Calculated properties

compound  symmetry  system  functional  remark  result
acid hydrolysis of the Si–O bond in the SiO2 cluster model Si(OH)F2-OSiH3 by aqueous H3O⁺  -  associative attack at 1 molar etchant, with 6 more water molecules included explicitly  PBE0-D3(BJ)/SMD//B3LYP-D4  this method missed its lab check; in ωB97M-V/SMD it lies below a neighboring minimum, so is no barrier from that side; probably too high, as the hydronium must stay beside the bond  ΔG_TS4 relative to the sum of the isolated reactants (Si-O scission, T = 25 °C) 57.9 kJ/mol
an extra Hf atom in amorphous Ru72B28  -  relaxed from the largest voids, mean over sites  PBEsol on r²SCAN geometries  not checked against measurements; a learned potential made the glass  solution energy with bulk hafnium as the reference state -0.61 eV; dissolution energy at the saddle point of the lowest-barrier hop, relative to bulk Hf 1.42 eV
hydroxylated α-Al2O3(0001) surface with 15.3 bridging OH groups per nm²  -  band of the O-H stretch of weakly hydrogen-bonded OH bonded to two Al (the higher in wavenumber of 2 such; one mode per cell) at the reacting site before the step O-H* + O-SiMe2(NMe2)* → (O)2SiMe2* + HNMe2 (earlier: SiMe2(NMe2)2 binds at O-H and loses NMe2 as HNMe2), simulation cell of 1.4 nm²  r²SCAN+rVV10  such values missed their lab check in r2SCAN+rVV10; rough for a hydrogen-bonded group  anharmonic wavenumber estimated from a Morse potential 3704 cm-1
oxygen interstitial close to the amorphous HfO2/amorphous InGaZnO4 interface  -  d = 4.5 Å from interface 2 into a-InGaZnO4, bonding: 2 O (q = +2), 1 In + 2 Zn (q = -2)  HSE06 hybrid DFT  one site in one model; not converged with the cell's size; this method missed its lab check; includes rebonding  vertical CTL (+1 → 0) referenced to the VBM of a-InGaZnO4 3.16 eV; lattice relaxation energy following the vertical +1 → 0 transition 1.76 eV; ΔQ between the relaxed geometries of charge states +1 and 0 6.0 amu^½ Å
gaseous Hf(C6H10NO2)2(OtBu)2 (C6H10NO2 has SMILES CC([O-])=CC(=O)N(C)C)  -  from the crystal with space group C2/c, Z = 2 per primitive cell, hypothetical packing taken from the Ti analogue  rev-vdW-DF2  -  lowest harmonic frequency 11 cm-1
bare tetragonal SrTiO3(001), TiO2-ended  -  ordered monolayer of the sulfonic acid C6H6O3S (R-SO3H → RSO3* + H*, R = phenyl, H* on a surface anion)  r²SCAN+rVV10 on rev-vdW-DF2 geometries  this kind of calculation missed its lab check  optimal packing density among 2.2, 3.3 and 4.95 (lowest energy per molecule) 2.20 molecules/nm²
MgO (magnesia)  Fm-3m, no. 225  silver substitutional on magnesium, charge +2, spin 1/2, about D4h symmetry, nucleus: O with 1 Ag at 2.02 Å and 5 Mg at 2.15 to 2.27 Å, 2.02 Å from the atom with the most spin, mean of 4 alike  r²SCAN on HSE06 geometries  -  ¹⁷O NQCC -8.28 MHz; spin-up minus spin-down electron count in the atom's Voronoi cell 0.035 electrons
ZnF2(110) with a single extra ZnF2 formula unit  -  ligand transfer F* + SiCl4 → Cl* + SiFCl3, which hands Cl to the added Zn atom (originally bonded to 5 F), cell area 1.65 nm²  transition-state theory on ωB97M-V//r²SCAN+rVV10  r2SCAN+rVV10 missed its lab check on barriers; a barrierless path may exist; the products lie above the transition state  log10 of the rate constant (s⁻¹) from the adsorbed state at 150 °C 10.6; log10 of the rate constant (s⁻¹) from the adsorbed state at 250 °C 10.8; log10 of the rate constant (s⁻¹) from the adsorbed state at 350 °C 11.0
Si–Si bond cleavage by water in the Si cluster model SiH(SiH3)2-SiH3 in the aqueous phase  -  direct mechanism in pure water, no adduct, 2 extra explicit H2O  ωB97M-V/SMD//B3LYP-D4  this method missed its lab check; the change with temperature is unreliable  Gibbs free energy barrier at 80 °C (largest rise from the reactants or any preceding minimum) 160.5 kJ/mol; decadic logarithm of the Eyring–Polanyi rate per bond in s⁻¹ at 80 °C in neat water -10.9; Gibbs free energy barrier at 160 °C (largest rise from the reactants or any preceding minimum) 173.3 kJ/mol; decadic logarithm of the Eyring–Polanyi rate per bond in s⁻¹ at 160 °C in neat water -7.9
Sb_Si at the coincidence-site interface between C54 TiSi2(001) and bcc-Ta(110)  -  most stable site, one solute atom per 1.18 nm², matched at 6:15 surface cells, rotated by 10.7°, Ta strained by 1.6% and 0.2%, with a the shortest axis and c the longest  r2SCAN meta-GGA  an idealized interface, with no sites tried inside the Ta  minimum Sb-Ti distance from the solute 2.74 Å; minimum Sb-Ta distance from the solute 2.76 Å; minimum Sb-Si distance from the solute 2.87 Å; net Bader charge of the Sb solute -0.82 e; atomic volume of the Sb solute (Voronoi) 17.8 Å^3
a-In-Zn-O (cation ratio In:Zn = 5:1)  -  In atom (bonded to 5 O; 2.98 Å from the defect) at interstitial H (charge +1; as a hydroxyl; nearest metals In at 2.6 Å, In at 2.7 Å, In at 2.8 Å, In at 2.9 Å and In at 3.0 Å)  LAK on r²SCAN geometries  such values missed their lab check, which had only other elements; a learned potential made the glass  quadrupole coupling constant C_Q of ¹¹⁵In -248 MHz
monoclinic HfO2 (P21/c) alloyed with Ba and W at 6.25% and 6.25% of the metal sites, respectively  -  cell and ions relaxed to zero stress, single Hf28Ba2W2O64 SQS cell  r²SCAN+rVV10  -  average effective coordination number of O 3.0; average first-shell bond length of O 2.097 Å
a-In-Zn-O (cation ratio In:Zn = 1:5)  -  Zn atom (bonded to 4 O; 2.72 Å from the defect) at an O vacancy holding two H (charge +2; as one H on metal and a hydroxyl; the missing O was bonded to 4 Zn; nearest metals Zn at 1.9 Å, Zn at 2.0 Å, Zn at 2.2 Å, Zn at 2.4 Å and Zn at 2.7 Å)  r2SCAN meta-GGA  such values missed their lab check; a learned potential made the glass  C_Q(⁶⁷Zn) 9.5 MHz; asymmetry ηQ of the quadrupole coupling tensor 0.59
Mo3Si (trimolybdenum silicide)  Pm-3n, no. 223  sulfur in an interstitial position, in 1 bar H2S + 1 bar H2, provided no compound precipitates  RPBE on rescaled r²SCAN geometries  not checked against measurements  base-10 logarithm of the solid solubility of sulfur at 100 °C in atoms per matrix atom -79.0; base-10 logarithm of the solid solubility of sulfur at 400 °C in atoms per matrix atom -44.7; base-10 logarithm of the solid solubility of sulfur at 800 °C in atoms per matrix atom -28.6
Rh(CH2CHCH2)(CO)2(ads) → Rh(CH2CHCH2)(CO)(ads) + CO(ads) on H-covered Rh(111), initial H coverage 9.9 atoms nm⁻²  -  A = 1.01 nm²  rev-vdW-DF2  this method missed its lab check on clean surfaces' barriers  activation energy (Ea) relative to the adsorbed reactant state 0.17 eV; transition-state energy relative to the gas-phase reactant -2.87 eV; transition-state energy relative to that on the clean surface, both referenced to the gas phase 0.14 eV
ZrO2 glass  -  reaction Zr-O + CH3OH → Zr-OCH3 + H-O of one molecule with one Zr-O bond, a 2.18-Å bond chosen so that the product is low in energy, with 6 O on the attacked Zr and 4 Zr on the leaving O at 100°, 103° and 106° to the bond  transition-state theory on r²SCAN+rVV10  not checked against measurements; a learned potential made the glass; other bonds change too; the attacked bond doesn't fully break; no tunnelling or back reaction  pre-exponential factor including the ZPE term at 25 °C (log10 of the value in s⁻¹) 14.8; pre-exponential factor including the ZPE term at 400 °C (log10 of the value in s⁻¹) 13.9; pre-exponential factor including the ZPE term at 900 °C (log10 of the value in s⁻¹) 13.7
h-boron nitride  -  silicon substitutional on boron next to an oxygen substitutional on nitrogen, at the measured lattice, charge +1, spin 1/2, about Cs symmetry, nucleus: B with 3 N at 1.44 to 1.46 Å, 3.13 Å from the atom with the most spin  r²SCAN on HSE06 geometries  in a test radical the isotropic part was over 25% off the all-electron value  ¹¹B isotropic HFCC -0.75 MHz; ¹¹B anisotropic hyperfine constant b (A∥ = a + 2b) 1.02 MHz
a-In-Zn-O (cation ratio In:Zn = 1:1)  -  In atom (bonded to 5 O; 3.36 Å from the defect) at an O vacancy holding one H (charge -1; as H on metal; the missing O was bonded to 1 In and 2 Zn; nearest metals Zn at 1.8 Å, In at 2.4 Å, Zn at 2.4 Å, In at 3.4 Å and Zn at 3.7 Å)  r2SCAN meta-GGA  such values missed their lab check, which had only other elements; a learned potential made the glass; it may ionize in a larger cell; metals trap two of the electrons, and in HSE06 such forms are almost never as stable as charge +1  quadrupole coupling constant C_Q of ¹¹⁵In 117 MHz; asymmetry ηQ of the quadrupole coupling tensor 0.75
gaseous AsCl2(OtBu)  -  name: (tert-butoxy)dichloroarsine  CCSD(T)//ωB97X-D3(BJ)  not checked against measurements; the ion is at best metastable  first adiabatic ionization energy 9.54 eV
gaseous ReS2  -  name: rhenium disulfide  binary-encounter-Bethe (BEB) theory on Hartree-Fock orbitals with an ωB97M-V threshold  not checked against measurements  total electron-impact ionization cross section at 10 eV 0.261 Å²
4H-SiC  P63mc  Mg on Si's site next to interstitial C, 4H polytype, charge +1, spin 1/2, on the quasi-cubic site of Si, about Cs symmetry, nucleus: Si with 4 C at 1.88 to 1.91 Å, 2.39 Å from the atom with the most spin  PBEsol on HSE06 geometries  the isotropic part lacks core polarization  isotropic part of the ²⁹Si hyperfine tensor -54.5 MHz; anisotropic part b of the silicon-29 hyperfine interaction (where A∥ = a + 2b) -3.78 MHz
reaction Ni(dmap)2* → Ni(dmap)* + dmap* on Ni/Si-terminated NiSi(111) precovered with 2.6 N(CH3)2 per nm²  -  1.54 nm² cell, dmap: 1-dimethylamino-2-propoxide  rev-vdW-DF2  this method missed its lab check on clean surfaces' barriers; the layer rearranges into a higher form than its reference, and a lower one may exist; any barrier to entering the layer is left out  transition-state energy relative to the gas-phase reactant -2.38 eV
aluminum and phosphorus co-doped HfO2, antipolar orthorhombic phase (Pbca), at 9.38% and 9.38% of cation sites, respectively  -  cell and ions relaxed to zero stress, single Hf26Al3P3O64 SQS cell  r²SCAN+rVV10  not checked against measurements  smallest pseudocubic lattice constant 4.933 Å; middle pseudocubic lattice parameter 5.099 Å; largest pseudocubic lattice parameter 5.183 Å
α-cristobalite SiO2(101) slab terminated by 4.9 single Si–OH groups per nm² of surface  -  etch step (*NH)(*O)2SiF + HF(g) + HF(g) → (*NH)(*O)SiF2 + *OH + HF(g) (HF breaking the Si-O back bond, with a second HF as the proton's relay; NH in place of one of the site's O neighbours), in-plane cell area of 1.63 nm²  transition-state theory on HSE06-D3(BJ)//r²SCAN+rVV10  r2SCAN+rVV10 missed its lab check on barriers; a higher saddle may lie on the way  log10 of the rate constant in s⁻¹ for reaction from the adsorbed state at 25 °C -16.1; log10 of the rate constant in s⁻¹ for reaction from the adsorbed state at 250 °C -4.2; log10 of the rate constant in s⁻¹ for reaction from the adsorbed state at 600 °C 2.1
reactant complex of the gas-phase protolysis WOCl4 + CH3C(O)OH → WO(CH3C(O)O)Cl3 + HCl  -  2S+1 = 1  PW6B95-D3(BJ)//ωB97X-D3(BJ)  not checked against measurements  enthalpy relative to the separated reactants at 298 K -74.8 kJ/mol
reaction Ir(EtCp)(cod)* → Ir(EtCp)* + cod* on Ir(211) precovered with 7.7 NH per nm²  -  1.82 nm² cell, cod: 1,5-cyclooctadiene  RPBE//rev-vdW-DF2  an adsorbed state may be short-lived; the path may rise further; only an estimate, as no saddle converged; the reactant is unbound in this method, so this means little  activation energy (Ea) relative to the adsorbed reactant state 2.08 eV
zinc blende gallium(III) arsenide  -  cobalt in an interstitial position, charge +1, spin 1, about Td symmetry, nucleus: As with 4 Ga at 2.41 to 2.46 Å, 4.98 Å from the atom with the most spin, mean of 4 alike  HSE06 hybrid DFT  the isotropic part lacks core polarization; in a test radical the isotropic part was over 25% off the all-electron value  smallest-magnitude principal value of the ⁷⁵As hyperfine tensor -2.04 MHz; principal HFCC A(⁷⁵As), intermediate in magnitude -2.04 MHz; largest-magnitude principal value of the ⁷⁵As hyperfine tensor -2.09 MHz
amorphous In-Zn oxide (In:Zn = 2:1)  -  In atom (bonded to 5 O and 1 H; to 6 O without the defect; 2.16 Å from the defect) at an O vacancy holding two H (charge 0; as two H on metals; the missing O was bonded to 4 In; nearest metals In at 2.1 Å, In at 2.3 Å, In at 2.4 Å, In at 2.8 Å and Zn at 3.7 Å)  HSE06 on r²SCAN geometries  such values missed their lab check, which had only other elements; a learned potential made the glass; the sign means little, as η is near 1  quadrupole coupling constant C_Q of ¹¹⁵In -289 MHz
single nitrogen vacancy near the interface of fully strained Al0.5Ga0.5N on (0001)-oriented GaN  -  d = 6.1 Å into Al0.5Ga0.5N from interface 1, (0001) Ga-face of GaN abutting Al0.5Ga0.5N, NN: 2 Al + 2 Ga  r2SCAN meta-GGA  one site in one model; shallow levels aren't counted  sole stable charge state within the GaN band gap 1 e
diamond cubic elemental silicon  -  calcium in an interstitial position, charge 0, spin 1, about C3v symmetry, nucleus: Si with 4 Si at 2.36 Å, 7.07 Å from the atom with the most spin, mean of 6 alike  r²SCAN on HSE06 geometries  probably depends on the cell's size  spin-up minus spin-down electron count in the atom's Voronoi cell 0.005 electrons
gas-phase dissociative ionization e⁻ + MnCp(CO)(OH2) → MnCp(OH2) + CO⁺ + 2 e⁻  -  -  r²SCAN-D4//ωB97X-D3(BJ)  not checked against measurements; a ground state's spin is unsure  thermochemical threshold at 0 K 15.32 eV
bare (10-10) surface of GaN  -  etch step (*N)2(*NH)GaBr → the surface without it + GaBr(g) (GaBr leaving; once the site has reacted with 1 HBr), in-plane cell area of 0.99 nm²  r²SCAN+rVV10  it's only for a move to another site; the saddle covers only part of the step; the saddle may be that of another motion  Ga-N distance at the transition state (a bond that the reaction breaks, shortest of 3) 2.39 Å; Ga-N distance at the transition state (a bond that the reaction breaks, longest of 3) 5.41 Å